DFT results

When a surface Ta atom (bonded to H and 5 N; 0.6 Å below the adsorbate-free surface's top heavy atom; one of 3 alike) beside reacted SiH3Cl (split into SiH2 (on N and Ta), H (on Ta) and Cl (on Ta)) on bare cubic TaN(100), distorted (coverage 0.65 per nm²) is calculated with r2SCAN ΔSCF on r2SCAN+rVV10 geometries (remark: its lab check passed, but had no case like this; the thin slab distorts; the surface is metastable, as it has a lower form; the slab is probably too thin, so it may be 0.4 eV off; other products may be lower), the Ta 4f7/2 chemical shift referenced to the substrate's own Ta 4f7/2 line is -0.27 eV, the Ta 4f7/2 XPS shift due to initial-state effects, measured from the substrate's own peak is -0.43 eV and the Ta 4f7/2 XPS shift due to final-state effects, measured from the substrate's own peak is 0.16 eV.